Calculated properties

PBEsol predicts that Ti6AlSb2 [P-62m] has a ΔH_f of -0.4 eV atom⁻¹.
PBEsol gives SrEuPt2Ge6 [Amm2] a ΔH_f of -0.7 eV atom⁻¹.